Computed values

r²SCAN+rVV10 gives ZrSi2(010) grown on Sr2GeSe4(100) a minimum atom–atom distance between film and substrate of 2.64 Å and an interface dipole Δ of 0.34 eV.